DFT results

Nd2Ge2O7 (P21/c), temperature: 300; r2SCAN; r2SCAN-BTE phonon thermal conductivity at 300 K, maximised over all directions 3.11 W/(m·K); mean κ_lat at 300 K with no phonon–isotope scattering (r2SCAN phonon BTE) 2.62 W/(m·K); four-phonon (4ph) share of scattering among the phonons responsible for heat transport at 300 K from the Peierls–Boltzmann equation in r2SCAN 6 %; MFP below which phonons contribute 50% of κ_lat at 300 K (r²SCAN, BTE) 20.3 nm
rhombohedral AcF6Rh (#148), temperature: 300; r2SCAN; r2SCAN-BTE phonon thermal conductivity at 300 K, maximised over all directions 4.12 W/(m·K); lattice thermal conductivity along the least conductive direction at 300 K (r2SCAN) 2.90 W/(m·K); maximum-to-minimum directional phonon thermal conductivity ratio at 300 K from the r²SCAN functional 1.4; mean κ_lat at 300 K with no phonon–isotope scattering (r2SCAN phonon BTE) 3.30 W/(m·K); mean phonon Γ/ω (r2SCAN, 300 K) 2.3 %; r2SCAN BTE coherent share of κ_lat at 300 K 8 %
trigonal B2BaO8Si2 (#165), temperature: 300; r2SCAN; r2SCAN-BTE phonon thermal conductivity at 300 K, maximised over all directions 6.51 W/(m·K); mean κ_lat at 300 K with no phonon–isotope scattering (r2SCAN phonon BTE) 4.81 W/(m·K); four-phonon (4ph) share of scattering among the phonons responsible for heat transport at 300 K from the Peierls–Boltzmann equation in r2SCAN 14 %; MFP below which phonons contribute 50% of κ_lat at 300 K (r²SCAN, BTE) 4.6 nm
rhombohedral B2NaO6Sb (#148), temperature: 300; r2SCAN; r2SCAN-BTE phonon thermal conductivity at 300 K, maximised over all directions 16.57 W/(m·K); lattice thermal conductivity along the least conductive direction at 300 K (r2SCAN) 2.83 W/(m·K); maximum-to-minimum directional phonon thermal conductivity ratio at 300 K from the r²SCAN functional 5.8; mean κ_lat at 300 K with no phonon–isotope scattering (r2SCAN phonon BTE) 12.11 W/(m·K); average phonon linewidth-to-frequency ratio at 300 K from the Boltzmann transport equation with r2SCAN 1.3 %; r2SCAN BTE coherent share of κ_lat at 300 K 2 %
rhombohedral Al2O6RbTa (#148), temperature: 300; r2SCAN; r2SCAN-BTE phonon thermal conductivity at 300 K, maximised over all directions 5.14 W/(m·K); lattice thermal conductivity along the least conductive direction at 300 K (r2SCAN) 1.43 W/(m·K); maximum-to-minimum directional phonon thermal conductivity ratio at 300 K from the r²SCAN functional 3.6; mean κ_lat at 300 K with no phonon–isotope scattering (r2SCAN phonon BTE) 3.92 W/(m·K); mean phonon Γ/ω (r2SCAN, 300 K) 2.5 %; r2SCAN BTE coherent share of κ_lat at 300 K 6 %
trigonal As2O6Pb (#162), temperature: 300; r2SCAN; r2SCAN-BTE phonon thermal conductivity at 300 K, maximised over all directions 10.28 W/(m·K); lattice thermal conductivity along the least conductive direction at 300 K (r2SCAN) 3.39 W/(m·K); maximum-to-minimum directional phonon thermal conductivity ratio at 300 K from the r²SCAN functional 3.0; mean κ_lat at 300 K with no phonon–isotope scattering (r2SCAN phonon BTE) 8.00 W/(m·K); mean phonon Γ/ω (r2SCAN, 300 K) 1.3 %; r2SCAN BTE coherent share of κ_lat at 300 K 3 %
trigonal BrLaN2Th (#156), temperature: 300; r2SCAN; r2SCAN-BTE phonon thermal conductivity at 300 K, maximised over all directions 10.59 W/(m·K); κ_lat along the lowest-conductivity axis (T = 300 K, BTE, r²SCAN) 2.30 W/(m·K); ratio of largest to smallest principal lattice thermal conductivity at 300 K from the phonon Boltzmann equation at the r²SCAN level 4.60; mean κ_lat at 300 K with no phonon–isotope scattering (r2SCAN phonon BTE) 7.88 W/(m·K); average phonon linewidth-to-frequency ratio at 300 K from the Boltzmann transport equation with r2SCAN 1.2 %; r2SCAN BTE coherent share of κ_lat at 300 K 1 %
BaB2S4 (P4/nbm), temperature: 300; r2SCAN; r2SCAN-BTE phonon thermal conductivity at 300 K, maximised over all directions 18.74 W/(m·K); mean κ_lat at 300 K with no phonon–isotope scattering (r2SCAN phonon BTE) 8.78 W/(m·K); four-phonon (4ph) share of scattering among the phonons responsible for heat transport at 300 K from the Peierls–Boltzmann equation in r2SCAN 6 %; MFP below which phonons contribute 50% of κ_lat at 300 K (r²SCAN, BTE) 21.2 nm
Ca3Rh(CN)3 (P63/m), temperature: 300; r2SCAN; r2SCAN-BTE phonon thermal conductivity at 300 K, maximised over all directions 2.65 W/(m·K); κ_lat along the lowest-conductivity axis (T = 300 K, BTE, r²SCAN) 1.52 W/(m·K); ratio of largest to smallest principal lattice thermal conductivity at 300 K from the phonon Boltzmann equation at the r²SCAN level 1.74; mean κ_lat at 300 K with no phonon–isotope scattering (r2SCAN phonon BTE) 1.91 W/(m·K); mean phonon Γ/ω (r2SCAN, 300 K) 4.6 %; relative coherence contribution to the lattice thermal conductivity at 300 K (r2SCAN) 18 %
scheelite-type F4LiSc; r2SCAN; r2SCAN-BTE phonon thermal conductivity at 300 K, maximised over all directions 5.25 W/(m·K); MFP below which phonons contribute 50% of κ_lat at 300 K (r²SCAN, BTE) 11.3 nm; mean κ_lat at 300 K with no phonon–isotope scattering (r2SCAN phonon BTE) 5.17 W/(m·K); four-phonon (4ph) share of scattering among the phonons responsible for heat transport at 300 K from the Peierls–Boltzmann equation in r2SCAN 8 %
tetragonal B2RaS4 (#85), temperature: 300; r2SCAN+rVV10; r2SCAN-BTE phonon thermal conductivity at 300 K, maximised over all directions 15.12 W/(m·K); minimum over directions of the lattice thermal conductivity (LTC) at 300 K using r²SCAN with a dispersion correction 2.21 W/(m·K); lattice thermal conductivity anisotropy κ_max/κ_min at 300 K (dispersion-corrected r2SCAN) 6.8; mean κ_lat at 300 K with no phonon–isotope scattering (r2SCAN phonon BTE) 6.82 W/(m·K); mode-averaged phonon linewidth normalized by frequency at 300 K in r2SCAN with van der Waals corrections 1.8 %; r2SCAN BTE coherent share of κ_lat at 300 K 2 %
Rh2S3 (R-3c), temperature: 300; r2SCAN; r2SCAN-BTE phonon thermal conductivity at 300 K, maximised over all directions 27.78 W/(m·K); κ_lat along the lowest-conductivity axis (T = 300 K, BTE, r²SCAN) 25.13 W/(m·K); ratio of largest to smallest principal lattice thermal conductivity at 300 K from the phonon Boltzmann equation at the r²SCAN level 1.11; mean κ_lat at 300 K with no phonon–isotope scattering (r2SCAN phonon BTE) 26.19 W/(m·K); mean phonon Γ/ω (r2SCAN, 300 K) 0.4 %; r2SCAN BTE coherent share of κ_lat at 300 K 0.0 %
hexagonal N4WZn3 (#186), temperature: 300; r2SCAN; r2SCAN-BTE phonon thermal conductivity at 300 K, maximised over all directions 45.42 W/(m·K); mean κ_lat at 300 K with no phonon–isotope scattering (r2SCAN phonon BTE) 43.81 W/(m·K); four-phonon (4ph) share of scattering among the phonons responsible for heat transport at 300 K from the Peierls–Boltzmann equation in r2SCAN 9 %; MFP below which phonons contribute 50% of κ_lat at 300 K (r²SCAN, BTE) 209.1 nm
Ra2TiO4 (P21/c), temperature: 300; r2SCAN; r2SCAN-BTE phonon thermal conductivity at 300 K, maximised over all directions 1.06 W/(m·K); mean κ_lat at 300 K with no phonon–isotope scattering (r2SCAN phonon BTE) 0.86 W/(m·K); four-phonon (4ph) share of scattering among the phonons responsible for heat transport at 300 K from the Peierls–Boltzmann equation in r2SCAN 21 %; MFP below which phonons contribute 50% of κ_lat at 300 K (r²SCAN, BTE) 10.2 nm; lattice thermal conductivity along the a axis at 300 K from the Boltzmann transport equation with r2SCAN 0.79 W/(m·K); b-axis lattice thermal conductivity at 300 K from the Boltzmann transport equation with r2SCAN 1.06 W/(m·K)
delafossite CuRhO2 (R-3m), temperature: 300; r2SCAN; r2SCAN-BTE phonon thermal conductivity at 300 K, maximised over all directions 77.77 W/(m·K); mean κ_lat at 300 K with no phonon–isotope scattering (r2SCAN phonon BTE) 79.56 W/(m·K); four-phonon (4ph) share of scattering among the phonons responsible for heat transport at 300 K from the Peierls–Boltzmann equation in r2SCAN 20 %; MFP below which phonons contribute 50% of κ_lat at 300 K (r²SCAN, BTE) 99.5 nm
triclinic AsCs2GeSb (#2), temperature: 300; r2SCAN+rVV10; r2SCAN-BTE phonon thermal conductivity at 300 K, maximised over all directions 1.09 W/(m·K); κ_lat along the lowest-conductivity axis (T = 300 K, BTE, r²SCAN) 0.37 W/(m·K); ratio of largest to smallest principal lattice thermal conductivity at 300 K from the phonon Boltzmann equation at the r²SCAN level 2.92; mean κ_lat at 300 K with no phonon–isotope scattering (r2SCAN phonon BTE) 0.66 W/(m·K); average phonon linewidth-to-frequency ratio at 300 K from the Boltzmann transport equation with r2SCAN 3.4 %; r2SCAN BTE coherent share of κ_lat at 300 K 11 %
Sm3Ga5SnO14 (P3), temperature: 300; r2SCAN; r2SCAN-BTE phonon thermal conductivity at 300 K, maximised over all directions 2.02 W/(m·K); mean κ_lat at 300 K with no phonon–isotope scattering (r2SCAN phonon BTE) 1.59 W/(m·K); four-phonon (4ph) share of scattering among the phonons responsible for heat transport at 300 K from the Peierls–Boltzmann equation in r2SCAN 13 %; MFP below which phonons contribute 50% of κ_lat at 300 K (r²SCAN, BTE) 9.2 nm; lattice thermal conductivity along the a axis at 300 K from the Boltzmann transport equation with r2SCAN 1.37 W/(m·K); b-axis lattice thermal conductivity at 300 K from the Boltzmann transport equation with r2SCAN 1.37 W/(m·K)
Li2Zn3Mo4N8 (R-3m), temperature: 300; r2SCAN; r2SCAN-BTE phonon thermal conductivity at 300 K, maximised over all directions 18.14 W/(m·K); mean κ_lat at 300 K with no phonon–isotope scattering (r2SCAN phonon BTE) 14.20 W/(m·K); four-phonon (4ph) share of scattering among the phonons responsible for heat transport at 300 K from the Peierls–Boltzmann equation in r2SCAN 14 %; MFP below which phonons contribute 50% of κ_lat at 300 K (r²SCAN, BTE) 13.9 nm; lattice thermal conductivity along the a axis at 300 K from the Boltzmann transport equation with r2SCAN 18.14 W/(m·K); b-axis lattice thermal conductivity at 300 K from the Boltzmann transport equation with r2SCAN 18.14 W/(m·K)
monoclinic Ca3HgO4 (#12), temperature: 300; r2SCAN+rVV10; r2SCAN-BTE phonon thermal conductivity at 300 K, maximised over all directions 12.21 W/(m·K); minimum over directions of the lattice thermal conductivity (LTC) at 300 K using r²SCAN with a dispersion correction 6.86 W/(m·K); lattice thermal conductivity anisotropy κ_max/κ_min at 300 K (dispersion-corrected r2SCAN) 1.8; mean κ_lat at 300 K with no phonon–isotope scattering (r2SCAN phonon BTE) 10.15 W/(m·K); mode-averaged phonon linewidth normalized by frequency at 300 K in r2SCAN with van der Waals corrections 1.7 %; r2SCAN BTE coherent share of κ_lat at 300 K 3 %
cubic Al6Cd4O12Se (#217), temperature: 300; r2SCAN; r2SCAN-BTE phonon thermal conductivity at 300 K, maximised over all directions 7.79 W/(m·K); mean κ_lat at 300 K with no phonon–isotope scattering (r2SCAN phonon BTE) 7.89 W/(m·K); four-phonon (4ph) share of scattering among the phonons responsible for heat transport at 300 K from the Peierls–Boltzmann equation in r2SCAN 8 %; MFP below which phonons contribute 50% of κ_lat at 300 K (r²SCAN, BTE) 168.2 nm
CuGaSi2As4 (I-42m), temperature: 300; r2SCAN; r2SCAN-BTE phonon thermal conductivity at 300 K, maximised over all directions 33.43 W/(m·K); mean κ_lat at 300 K with no phonon–isotope scattering (r2SCAN phonon BTE) 30.84 W/(m·K); four-phonon (4ph) share of scattering among the phonons responsible for heat transport at 300 K from the Peierls–Boltzmann equation in r2SCAN 11 %; MFP below which phonons contribute 50% of κ_lat at 300 K (r²SCAN, BTE) 271.0 nm
O3-NaO2Rh, temperature: 300, grain: 20; r2SCAN; r2SCAN-BTE phonon thermal conductivity at 300 K, maximised over all directions 54.22 W/(m·K); mean κ_lat at 300 K with no phonon–isotope scattering (r2SCAN phonon BTE) 39.22 W/(m·K); four-phonon (4ph) share of scattering among the phonons responsible for heat transport at 300 K from the Peierls–Boltzmann equation in r2SCAN 13 %; MFP below which phonons contribute 50% of κ_lat at 300 K (r²SCAN, BTE) 72.2 nm
SrPtRh2O6 (C2/m), temperature: 300; r2SCAN; r2SCAN-BTE phonon thermal conductivity at 300 K, maximised over all directions 28.78 W/(m·K); lattice thermal conductivity along the least conductive direction at 300 K (r2SCAN) 4.02 W/(m·K); maximum-to-minimum directional phonon thermal conductivity ratio at 300 K from the r²SCAN functional 7.2; mean κ_lat at 300 K with no phonon–isotope scattering (r2SCAN phonon BTE) 18.58 W/(m·K); mean phonon Γ/ω (r2SCAN, 300 K) 0.6 %; r2SCAN BTE coherent share of κ_lat at 300 K 1 %
orthorhombic N2TiZn (#26), temperature: 300; r2SCAN; r2SCAN-BTE phonon thermal conductivity at 300 K, maximised over all directions 35.30 W/(m·K); κ_lat along the lowest-conductivity axis (T = 300 K, BTE, r²SCAN) 25.62 W/(m·K); ratio of largest to smallest principal lattice thermal conductivity at 300 K from the phonon Boltzmann equation at the r²SCAN level 1.38; mean κ_lat at 300 K with no phonon–isotope scattering (r2SCAN phonon BTE) 31.12 W/(m·K); average phonon linewidth-to-frequency ratio at 300 K from the Boltzmann transport equation with r2SCAN 1.1 %; MFP below which phonons contribute 50% of κ_lat at 300 K (r²SCAN, BTE) 160.7 nm